## polar o-phase (Pca21) Hf0.5Zr0.5O2 (111) film with 6 layers of metal ions and vacuum on both sides, polar axis c, Hf and Zr in alternate planes, with 1 × (OH⁻ added on the positive face and H⁺ added on the negative face), doped with 2 Gd for Hf and 1 O vacancy per 45 Å² cell, dopants in the outermost cation layer at the polarization's positive face
LDA on r²SCAN+rVV10 geometries results
remark: the same calculation in r2SCAN+rVV10 missed its lab check; includes a lasting rearrangement of the host; the doped film is only metastable with the dopants in the middle
segregation energy referenced to dopants in the middle of the film (negative when segregation is favored): -1.091 eV per Gd

## vacuum-separated HfO2 (101) slab containing 6 cation planes and constructed from the tetragonal structure (space group P42/nmc), indexed on a 3.6 × 3.6 × 5.2 Å cell, with 2 H2O taken up on each face, doped with 2 Gd for Hf and 1 O vacancy per 45 Å² cell, dopants in the outermost cation layer at the face with the lower vacuum level before doping
r²SCAN+rVV10 results
remark: this method missed its lab check; includes the doped film's leaving its phase; the doped film is only metastable with the dopants in the middle
segregation energy referenced to dopants in the middle of the film (negative when segregation is favored): -0.422 eV per Gd

## polar o-phase (Pca21) ZrO2 (010) film with 6 layers of metal ions and vacuum on both sides, polar c axis, 2×1 surface cell (54 Å²), unpassivated, 2 Gd_Zr + 1 V_O per cell, Gd in the surface cation layer
r²SCAN on r²SCAN+rVV10 geometries results
remark: the same calculation in r2SCAN+rVV10 missed its lab check; the doped film is only metastable with the dopants in the middle; includes a rearrangement of a face with the dopants in the middle
segregation energy referenced to dopants in the middle of the film (negative when segregation is favored): 0.184 eV per Gd